Simulation summary

near-interface Ga dangling bond backed by three N, SiO₂ on the polar faces of GaN, 0.7 Å into the GaN from interface 1, the Ga face, (0001), of GaN against SiO2, total charge 0, reaction: among the atoms of Ga• + HF, a step that breaks N-Ga, Ga-F and O-H and forms Ga-H, Ga-F and Ga-O by r²SCAN + transition-state theory with a kT/h prefactor (remark: one path at one site in one model; a more direct path may be much lower; more than one step, with one saddle converged; not checked against measurements) → log10 of the ZPE-corrected forward rate constant in s⁻¹ at 125 °C -7.2, log10 of the ZPE-corrected forward rate constant in s⁻¹ at 400 °C 1.3, log10(k_reverse [s⁻¹]) at 125 °C, incl. ZPE 6.6, log10(k_reverse [s⁻¹]) at 400 °C, incl. ZPE 9.4